a parallel bilayer of WS2 sliding from AbA BcB to AbA CaC stacking, under a vertical pressure of 0.5 GPa, sites lettered from the bottom, anions in capitals by r2SCAN+rVV10 (remark: this method missed its lab check) → shear domain wall width (Frenkel-Kontorova model) 4.13 nm
a parallel bilayer of MoS2 sliding from AbA BcB to AbA CaC stacking, under a vertical pressure of 2 GPa, sites lettered from the bottom, anions in capitals by LDA (remark: the same calculation in r2SCAN+rVV10 missed its lab check) → shear domain wall width (Frenkel-Kontorova model) 2.67 nm
parallel-stacked bilayer MoSe2 along the AbA BcB → AbA CaC sliding path, compressive normal stress of 8 GPa across the layers, letters run bottom to top, capital letters denote anions by r2SCAN+rVV10 (remark: this method missed its lab check) → shear domain wall width (Frenkel-Kontorova model) 2.02 nm
an antiparallel bilayer of HfSe2 sliding from AbC AcB to AbC BaC stacking, under a vertical pressure of 4 GPa, sites lettered from the bottom, anions in capitals by LDA (remark: the same calculation in r2SCAN+rVV10 missed its lab check) → shear domain wall width (Frenkel-Kontorova model) 2.68 nm
an antiparallel bilayer of ZrSe2 sliding from AbC AcB to AbC BaC stacking, sites lettered from the bottom, anions in capitals by optB86b-vdW (remark: the same calculation in r2SCAN+rVV10 missed its lab check; sensitive to the choice of valence shells) → shear domain wall width (Frenkel-Kontorova model) 4.36 nm
a parallel bilayer of BN sliding from Ab Bc to Ab Ca stacking, under a vertical pressure of 1 GPa, sites lettered from the bottom, anions in capitals by r2SCAN+rVV10 (remark: this method missed its lab check) → shear domain wall width (Frenkel-Kontorova model) 6.03 nm
parallel-aligned bilayer H-MoTe2 during the sliding transition from AbA-BcB to AbA-CaC, compressive normal stress of 2 GPa across the layers, letters run bottom to top, capital letters denote anions by r2SCAN+rVV10 (remark: this method missed its lab check) → shear domain wall width (Frenkel-Kontorova model) 2.63 nm
bilayer of α-In2Se3-type Ga2S3 (fourfold side down) on α-In2Se3-type Ga2S3 (fourfold side up) sliding from AcBbA BcCaB to AcBbA CaAbC stacking, stacking listed bottom to top, anions in uppercase by optB86b-vdW (remark: the same calculation in r2SCAN+rVV10 missed its lab check; sensitive to the choice of valence shells) → shear domain wall width (Frenkel-Kontorova model) 4.06 nm
an antiparallel bilayer of HfS2 sliding from AbC AcB to AbC BaC stacking, under a vertical pressure of 2 GPa, sites lettered from the bottom, anions in capitals by optB86b-vdW (remark: the same calculation in r2SCAN+rVV10 missed its lab check; sensitive to the choice of valence shells) → shear domain wall width (Frenkel-Kontorova model) 3.45 nm
a bilayer of α-In2Se3-type Ga2Se3 (fourfold side up) on α-In2Se3-type Ga2Se3 (fourfold side down) sliding from AbBcA BaCcB to AbBcA CbAaC stacking, sites lettered from the bottom, anions in capitals by rev-vdW-DF2 (remark: the same calculation in r2SCAN+rVV10 missed its lab check; sensitive to the choice of valence shells) → shear domain wall width (Frenkel-Kontorova model) 3.48 nm
anti-aligned bilayer SnS2 under interlayer sliding (initial stacking AbC AcB, final stacking AbC BaC), compressive normal stress of 1 GPa across the layers, letters run bottom to top, capital letters denote anions by optB86b-vdW (remark: the same calculation in r2SCAN+rVV10 missed its lab check; sensitive to the choice of valence shells) → shear domain wall width (Frenkel-Kontorova model) 2.81 nm
anti-aligned bilayer SnSe2 under interlayer sliding (initial stacking AbC AcB, final stacking AbC BaC), -2% in-plane biaxial strain, sites labeled bottom to top, uppercase for anions and lowercase for cations by optB86b-vdW (remark: the same calculation in r2SCAN+rVV10 missed its lab check; sensitive to the choice of valence shells) → shear domain wall width (Frenkel-Kontorova model) 3.36 nm